Simulation summary

Q: What does r²SCAN give for CrAsTe in P2₁3?
A: The local magnetic moment on Cr is 3.00 μB, the local magnetic moment on As is -0.16 μB and the local magnetic moment on Te is -0.08 μB.